Simulation summary

When monoclinic CuAgZnSiS<sub>4</sub> (Pc) is calculated with PET-OMat-S+D3(BJ) (machine-learned potential), the bulk modulus K is 78 GPa. We ran HSE on YNbN2O (Pmc21) and found that its bulk modulus K is 180 GPa. When Ba3La6Co2Cu (P-31m) is calculated with GGA-PBEsol, the bulk modulus K is 21 GPa. We ran PET-MAD-S 1.6 (machine-learned potential) on Ti6CN2 (P42/mnm) and found that its bulk modulus K is 194 GPa. We ran MACE-MPA-0 (machine-learned potential) on monoclinic Al<sub>6</sub>PAs<sub>2</sub>Sb<sub>3</sub> (Cm) and found that its bulk modulus K is 64 GPa. When monoclinic ordered CdS<sub>0.2</sub>Te<sub>0.6</sub>Se<sub>0.2</sub> (Pm) is calculated with PET-OMat-S (machine-learned potential), the bulk modulus K is 39 GPa. We ran r²SCAN on rhombohedral Sn<sub>4</sub>SbP<sub>2</sub> (R-3m) and found that its bulk modulus K is 52 GPa. When orthorhombic ScIn<sub>3</sub>Cr<sub>2</sub>O<sub>12</sub> (Amm2) is calculated with PET-MAD-S 1.6 (machine-learned potential), the bulk modulus K is 152 GPa.